monoclinic Ni$_4$Pd$_3$PtSi$_8$ (#6), Co$_{Ni}$ center (10-fold site), 1 of 8 replaced / DFT-PBEsol / N(E) within ~0.4 eV of E$_F$ 0.271 states/eV per atom
tetragonal PdHf$_2$Ge$_2$ (#127), Al$_{Ge}$ center, 1 of 12 replaced / r2SCAN+D3(BJ) / N(E) within ~0.4 eV of E$_F$ 0.363 states/eV per atom
TaWMo4P6 (P1), P_{Mo}^0 (site 3 of 4), 36 atoms per supercell / DFT-HSE06 / N(E) within ~0.4 eV of E$_F$ 0.349 states/eV per atom
CaAg2In5 (Immm), Zn substituting for Ag, 1 in 6 / N12 / N(E) within ~0.4 eV of E$_F$ 0.336 states/eV per atom
monoclinic Ni$_5$PtPdCo$_2$ (#8) / PBEsol+SOC / N(E) within ~0.4 eV of E$_F$ 1.343 states/eV per atom / maximum local spin moment 1.828 μB / largest single-atom μ$_{orb}$ (magnitude) 0.098 μB
W2AgCuAl8 (P312), neutral Al vacancy (next to 1 Ag, 8 Al, 1 Cu and 2 W), 36-atom cell / DFT-r2SCAN / N(E) within ~0.4 eV of E$_F$ 0.496 states/eV per atom
Nb5Si3 (Fmmm), Bi substituting for Nb (4-fold site), 1 in 20 / WC / N(E) within ~0.4 eV of E$_F$ 0.509 states/eV per atom
orthorhombic CuRu$_5$W$_2$ (#38) / WC / N(E) within ~0.4 eV of E$_F$ 0.771 states/eV per atom
cubic Laves phase Cr$_2$Ta / DFT (LDA) / N(E) within ~0.4 eV of E$_F$ 1.082 states/eV per atom
NiAl2O4 (I41/amd) / DFT (LDA) / N(E) within ~0.4 eV of E$_F$ 0.451 states/eV per atom / spin polarisation in the vicinity of the Fermi level -99.65 % / maximum local spin moment 1.584 μB
orthorhombic VMo$_3$Se$_8$ (#25), Vac$_{Se}^{0}$ center (site 2 of 4), calculated in a cell of 24 atoms / DFT-r2SCAN (remark: doubtful: the cells may be in different spin or electronic states, so their differences needn't come from the stated change) / N(E) within ~0.4 eV of E$_F$ 0.235 states/eV per atom
trigonal Cu$_4$Sr$_3$As$_4$ (#164) / vdW-DF3-opt1 / N(E) within ~0.4 eV of E$_F$ 0.373 states/eV per atom
orthorhombic BiAg$_{14}$Au (#38) / r2SCAN+rVV10 / N(E) within ~0.4 eV of E$_F$ 0.286 states/eV per atom
monoclinic AgY$_4$SeS$_2$ (#10), Cl$_{S}$ center (site 2 of 2), 1 of 8 replaced / DFT-r2SCAN / N(E) within ~0.4 eV of E$_F$ 0.516 states/eV per atom
monoclinic Nb$_2$HfC$_2$ (#12), Na$_{Hf}$ center, 1 of 7 replaced / DFT-r2SCAN / N(E) within ~0.4 eV of E$_F$ 0.397 states/eV per atom
orthorhombic Pt$_3$Ge$_2$ (#63) / TM / N(E) within ~0.4 eV of E$_F$ 0.389 states/eV per atom
B11 AuTi (#129) / HSE12 / N(E) within ~0.4 eV of E$_F$ 0.340 states/eV per atom
Ca2Au2PSb (P3m1), S substituting for Sb, 1 in 9 / vdW-DF-C09 / N(E) within ~0.4 eV of E$_F$ 0.300 states/eV per atom
tetragonal Ga$_2$NiRhLa (#129) / DFT-HSE06 / N(E) within ~0.4 eV of E$_F$ 0.428 states/eV per atom
rhombohedral AuPd$_2$RhBa$_6$ (#146), Pt$_{Rh}$ center, 1 of 4 replaced / DFT (LDA) / N(E) within ~0.4 eV of E$_F$ 0.619 states/eV per atom
monoclinic La$_4$SbP$_2$Se (#10) / vdW-DF3-opt2 / N(E) within ~0.4 eV of E$_F$ 0.314 states/eV per atom
tetragonal Al$_3$Zn$_5$La$_2$ (#115), He$_{i}^{0}$ center, calculated in a cell of 30 atoms / DFT-PBEsol / N(E) within ~0.4 eV of E$_F$ 0.388 states/eV per atom
cubic AlCuRhSc (#216), Ni$_{Rh}$ center, 1 of 8 replaced / DFT-PBEsol / N(E) within ~0.4 eV of E$_F$ 0.542 states/eV per atom
tetragonal Ni$_4$ScMg$_3$ (#123), V$_{Mg}^{0}$ center (next to 5 Mg, 8 Ni and 1 Sc), calculated in a cell of 32 atoms / DFT-r2SCAN (remark: doubtful: the average over energy may be far from the value at the Fermi level itself, and can even change the other way) / N(E) within ~0.4 eV of E$_F$ 0.520 states/eV per atom
Ni2CuAl (I-4m2), Co substituting for Ni (site 1 of 2), 1 in 16 / DFT-r2SCAN / N(E) within ~0.4 eV of E$_F$ 0.651 states/eV per atom / spin polarisation in the vicinity of the Fermi level -12.79 % / total magnetization of the cell 2.62 μB / maximum local spin moment 1.657 μB
cubic Pd$_3$S$_4$ (#227) / DFT-HSE06 / N(E) within ~0.4 eV of E$_F$ 0.219 states/eV per atom
SnAsTe$_3$, Al$_{As}$ center in a sheet, 1 of 7 replaced / DFT-r2SCAN / N(E) within ~0.4 eV of E$_F$ 0.399 states/eV per atom
tetragonal Al$_3$PdRh$_2$ (#123) / LAK / N(E) within ~0.4 eV of E$_F$ 0.312 states/eV per atom
hexagonal Cr$_3$Zr$_2$Si (#194) / HSE12s / N(E) within ~0.4 eV of E$_F$ 0.688 states/eV per atom
Zr2NbPt9 (P4/mmm) / HSE03 (remark: doubtful: the average over energy may be far from the value at the Fermi level itself, and can even change the other way) / N(E) within ~0.4 eV of E$_F$ 0.548 states/eV per atom
monoclinic AgMgF$_4$ (#14), Mg$_{Ag}^{0}$ center, calculated in a cell of 24 atoms / DFT (LDA) / N(E) within ~0.4 eV of E$_F$ 0.352 states/eV per atom
triclinic Al$_3$Cu$_2$Ti$_5$ (#2), Cu$_{Ti}^{0}$ center (next to 8 Al and 4 Ti), calculated in a cell of 30 atoms / DFT-HSE06 / N(E) within ~0.4 eV of E$_F$ 0.619 states/eV per atom